## CdZr4GeC2 (space group P-6m2, #187), fixed Zr4ZnGeC2 cell
PBEsol results
density of states within about 0.2 eV of the Fermi level: 0.512 states/eV per atom